First-principles data

EuCuAs [P63/mmc] by DFT (r2SCAN) => minimum Cu–As interatomic distance 2.42 Å, minimum Eu–Cu interatomic distance 3.19 Å
AgMnH2Cl8 [C2/m] by r2SCAN+U+rVV10 => minimum H–Cl interatomic distance 1.32 Å, minimum Mn–Cl interatomic distance 2.27 Å, minimum Ag–Cl interatomic distance 2.48 Å